{"formula": "(101) surface of α-cristobalite SiO₂ with a single-silanol density of 4.9 nm⁻²", "case": "C atom (in a molecule with no bond to the surface; bonded to 3 H and C; one of 4 alike) of intact adsorbed SiH2(NEt2)2, surface concentration Γ = 0.61 nm⁻²", "xc": "r2SCAN+rVV10", "bond length C-H [Å]": 1.09, "bond length C-C [Å]": 1.52, "height above the adsorbate-free surface's top heavy atom [Å]": 2.8}
{"formula": "pristine NiSi(010) in the Pnma setting with b as the smallest lattice parameter", "case": "C atom (bonded to 3 H and O) of intact adsorbed SiMe3(OMe), surface concentration Γ = 0.89 nm⁻²", "xc": "r2SCAN+rVV10", "remark": "the thin slab distorts; the surface is metastable, as it has a lower form", "bond length C-H [Å]": 1.09, "bond length C-O [Å]": 1.46, "height above the adsorbate-free surface's top heavy atom [Å]": 2.3}
{"formula": "gaseous diethoxy(methyl)silane (SiHMe(OEt)2)", "case": "C atom (bonded to 2 H, O and C; one of 2 alike), molecule in vacuo", "xc": "r2SCAN+rVV10", "bond length C-H [Å]": 1.10, "bond length C-O [Å]": 1.43, "bond length C-C [Å]": 1.51}
{"formula": "clean m-ZrO₂(1̄11)", "case": "C atom (in C3H9Si; bonded to 3 H and Si; one of 3 alike) of reacted SiMe3Cl (split into C3H9Si (on O) and Cl (on Zr)), surface concentration Γ = 0.75 nm⁻²", "xc": "r2SCAN+rVV10", "remark": "other products may be lower", "bond length C-H [Å]": 1.09, "bond length C-Si [Å]": 1.87, "height above the adsorbate-free surface's top heavy atom [Å]": 2.3}